α-quartz silica [P3_221], complex formed by a carbon-on-silicon substitution and a copper interstitial defect (C(Si)–Cu(i)), charge 0, C1 symmetry, local vibrational mode: the 3rd highest of 3, in a phonon gap by PBEsol at r2SCAN's lattice (remark: its lab check passed, but had no case like this) → harmonic wavenumber 926 cm-1
monoclinic HfO2(-111) hydroxylated to 2.3 bridged and 2.3 terminal OH groups/nm², Hf atom (in C16H41HfN4; bonded to 4 N, and to O of the surface) of reacted Hf(NEt2)4 (turned into C16H41HfN4 (with H from the slab, on O)), 0.57 nm⁻² coverage by r2SCAN ΔSCF on r2SCAN+rVV10 geometries (remark: not checked against measurements; other products may be lower; less sure for a transition metal in a compound) → core-level Hf 4f7/2 binding-energy shift (relative to Hf bonded to 4 N in gaseous Hf(NEt2)4) 0.05 eV, initial-state part of the Hf 4f7/2 shift (relative to Hf bonded to 4 N in gaseous Hf(NEt2)4) 0.84 eV, final-state (screening) part of the Hf 4f7/2 shift (relative to Hf bonded to 4 N in gaseous Hf(NEt2)4) -0.79 eV
zincblende gallium phosphide, interstitial phosphorus (P(i)), C2-symmetric defect with net charge -1 by HSE06 at r2SCAN's lattice → bond length P-P (at the defect, 64-site cell, one k-point) 2.170 Å
baddeleyite (zirconia), manganese-on-zirconium substitution (Mn(Zr)), charge -2, spin 5/2, about C1 symmetry, nucleus: Zr with 7 O at 1.97 to 2.33 Å, 3.85 Å from the atom with the most spin by hybrid DFT (HSE06) (remark: hardly checked against measurements for such a metal; the isotropic part is numerically unsure by about 3 MHz; the isotropic part lacks core polarization) → isotropic ⁹¹Zr hyperfine coupling a -1.13 MHz
IGZO [P2/m], nitrogen interstitial defect (N(i)), Ga and Zn ordered in rows, charge 0, spin 1/2, about Cs symmetry, nucleus: In with 5 O at 2.16 to 2.19 Å and 1 N at 2.18 Å, 2.18 Å from the atom with the most spin by hybrid DFT (HSE06) → quadrupole coupling eQVzz/h of ¹¹⁵In 125 MHz, field-gradient asymmetry η 0.50, net spin on the atom (in its Voronoi cell) -0.003 electrons, net s spin on the atom (in its PAW sphere) -0.005 electrons, net p spin on the atom (in its PAW sphere) -0.005 electrons, net d spin on the atom (in its PAW sphere) 0.002 electrons
B4 zinc oxide, ruthenium-on-zinc substitution (Ru(Zn)), charge 0, spin 2, about Cs symmetry, nucleus: O with 3 Zn at 1.95 to 1.98 Å and 1 Ru at 2.08 Å, 2.08 Å from the atom with the most spin, mean of 2 alike by DD-PBE0 on HSE06 geometries → isotropic ¹⁷O hyperfine coupling a -12.5 MHz, axial ¹⁷O hyperfine coupling b (A∥ = a + 2b) -1.05 MHz, quadrupole coupling eQVzz/h of ¹⁷O 0.73 MHz, net spin on the atom (in its Voronoi cell) 0.178 electrons
corundum (alumina), complex formed by a lanthanum-on-aluminum substitution and a magnesium-on-aluminum substitution (La(Al)–Mg(Al)), q = -1 by DFT (r2SCAN) (remark: such values missed their lab check) → initial-state O 1s binding-energy shift from the perfect crystal (one atom 2.9 Å from the defect's centre, the lower in value of 2 sorts there) -1.17 eV, initial-state O 1s binding-energy shift from the perfect crystal (one atom 2.9 Å from the defect's centre, the higher in value of 2 sorts there) -0.86 eV, initial-state O 1s binding-energy shift from the perfect crystal (one atom 3.4 Å from the defect's centre, the lower in value of 2 sorts there) -0.91 eV, initial-state O 1s binding-energy shift from the perfect crystal (one atom 3.4 Å from the defect's centre, the higher in value of 2 sorts there) -0.70 eV, initial-state O 1s binding-energy shift from the perfect crystal (one atom 3.5 Å from the defect's centre) -0.76 eV, initial-state O 1s binding-energy shift from the perfect crystal (one atom 4.0 Å from the defect's centre) -0.73 eV
Si(OEt)4 adsorbed on hydroxylated bixbyite In2O3(111), with 3.4 bridging OH per nm², molecular adsorbate, areal density 0.56 nm⁻² by HSE06-D3//r2SCAN+rVV10 (remark: not checked against measurements) → adsorption energy (negative if bound) -1.96 eV
4H-SiC [P63mc], B on Si's site next to C on Si's site, 4H polytype, charge 0, C1 symmetry, local vibrational mode: the 2nd highest of 5 found about its light atoms, mostly of atoms other than the defect's C and B, in a phonon gap by DFT (r2SCAN) (remark: further local modes may be missing) → share of the mode's kinetic energy (on a C 1.69 Å from the defect's C, the lower in share of 2 such) 0.03
a-InZnO (In:Zn = 2:1), In atom (bonded to 6 O at 2.04 to 2.37 Å), sample 8, generated by quenching, no defect introduced by LAK on r2SCAN geometries (remark: such values missed their lab check, which had only other elements; a learned potential made the glass) → quadrupole coupling C_Q of ¹¹⁵In -297 MHz
reaction Cu(P(CH3)3)(acac)* → Cu(CH3C(O)CHC(CH2)O)(P(CH3)3)* + H* on Al-terminated θ-CuAl2(001) precovered with 5.5 CH3 per nm², 1.83 nm² cell, acac: acetylacetonate by harmonic transition-state theory on r2SCAN+rVV10//rev-vdW-DF2 (remark: the same calculation in rev-vdW-DF2 missed its lab check on clean surfaces' barriers; the surface itself rearranges; the layer rearranges into a higher form than its reference, and a lower one may exist; may be too fast, as any rise to the separated fragments isn't counted) → log10 of the reaction probability per collision from the gas (300 °C, if the layer doesn't block it) 0.0
cubic yttrium oxide [Ia-3], complex formed by a nitrogen-on-oxygen substitution and a hydrogen interstitial defect (N(O)–H(i)), charge -1, spin 1/2, about C1 symmetry, nucleus: Y with 6 O at 2.24 to 2.39 Å, 3.75 Å from the atom with the most spin by hybrid DFT (HSE06) (remark: this charge is never the stable one) → net spin on the atom (in its Voronoi cell) 0.146 electrons, net s spin on the atom (in its PAW sphere) 0.006 electrons, net p spin on the atom (in its PAW sphere) 0.022 electrons, net d spin on the atom (in its PAW sphere) 0.069 electrons, net f spin on the atom (in its PAW sphere) 0.004 electrons
Ni(tmeda) adsorbed on Ni/Si-terminated NiSi(010) (axes b < a < c), tmeda: tetramethylethylenediamine by rev-vdW-DF2 (remark: this method missed its lab check) → formation energy (against Ni(s), CH4(g), NH3(g) and H2(g)) 3.47 eV
anatase (titanium dioxide), cobalt-on-titanium substitution (Co(Ti)), atoms exchanged with reservoirs of the pure elements by rev-vdW-DF2 with HSE06 band edges (remark: not checked against measurements) → formation energy with Fermi level in mid gap 7.59 eV, most stable charge with Fermi level in mid gap -1 e
clean Ru(0001) surface, band of the C-H stretch of CH3 bonded to N (the highest in wavenumber of 7 such; 2 modes per cell) at the reacting site after the step Ta(NMe2)5 → Ta(NMe2)4* + NMe2*, A_cell = 1.0 nm² by r2SCAN+rVV10 (remark: not checked against measurements; the product may have lower forms) → infrared intensity (per cell, field normal to the surface) 0.1 km/mol
6-atom manganese cluster on an unsupported MoS2 monolayer with one out of 16 upper-layer S atoms missing, lowest-lying isomer found, unreacted with the support by DFT (PBEsol) (remark: the same calculation in r2SCAN+rVV10 missed its lab check; the program warned about an electronic state; a cluster changed between flat and heaped in this method; its magnetic state differs between methods; the flat form isn't level) → binding energy per atom against free atoms (positive if bound) 3.09 eV